DFT results

Q: What does r2SCAN+rVV10 give for Au4Sn [R-3m]?
A: The net moment is 0.00 μB per atom.

Q: What does PBEsol give for tetragonal Ca5Ge3 [I4/mcm]?
A: The net moment is 0.00 μB per atom.